DFT results

[r2SCAN+rVV10] regular Si-Si bond near the SiO2/relaxed Si0.25Ge0.75(001) interface, 0.7 Å into the Si0.25Ge0.75 from interface 2, total charge 0, reaction: Si-Si + H2O → Si-OH + H-Si (remark: one path at one site in one model; the bonds that change differ from those named; not checked against measurements): ETS relative to neutral site + H2O(g) = 1.54 eV, EFS − E(site⁰) − E(H2O, gas) = 0.01 eV